First-principles data

crystal & case & functional & spin density condensed to the molybdenum atom \\
\hline
aqueous [MoOF(OH)3(H2O)]⁻ & distorted octahedral, doublet & ωB97M-V/SMD//B3LYP-D4 with no outer waters & 0.97 \\